OH-terminated α-cristobalite SiO2(101) with 4.9 single Si-OH groups per nm², band of the symmetric Ru-C stretch of CH bonded to two C and Ru (one mode per cell) at the reacting site before the step O-Ru(C5H5)* + HCOOH → O-Ru(O2CH)* + CpH (earlier: RuCp2 binds at O-H and loses Cp as CpH), 1.6 nm² cell / r2SCAN+rVV10 (remark: less sure, as it couples to atoms that were held) / share of the named motion in the band: 66 %
β-Si3N4(0001) surface terminated with 6.0 NH2 and 6.0 NH per nm², band of the rock of CH3 bonded to C (mixed with the twist of CH2 bonded to C and Si; one mode per cell) at the reacting site after the step N-H* + Si(nPr)(OMe)3 → N-Si(nPr)(OMe)2* + MeOH, 1.5 nm² cell / r2SCAN+rVV10 (remark: the product may have lower forms) / share of the named motion in the band: 33 %